Simulation summary

With PBE, we obtain for the (10-10) surface of TaNbC2 [R-3m] (4.6 Å film) a density of states within about 0.2 eV of the Fermi level of 0.481 states/eV per atom.
Calculations on a (110)-oriented film of Fe (with a thickness of about 11 Å) with r2SCAN (remark: doubtful) yield a density of states within about 0.2 eV of the Fermi level of 1.677 states/eV per atom.